Crystal  System  Theory  Remark  Quadrupole coupling C_Q of ¹⁷O [MHz]
InGaZnO4 in the amorphous phase  O atom (bonded to 2 Ga and 1 Zn; 2.53 Å from the defect) at interstitial H (charge -1; as a hydroxyl; nearest metals Zn at 2.2 Å, Ga at 2.4 Å, Ga at 2.6 Å, In at 2.7 Å and Ga at 3.1 Å)  HSE06 on r2SCAN geometries  such values missed their lab check; a learned potential made the glass; the structure isn't a minimum in HSE06; metals trap two of the electrons, and in HSE06 such forms are almost never as stable as charge +1; includes a lasting rearrangement of the glass; the sign means little, as η is near 1  -5.79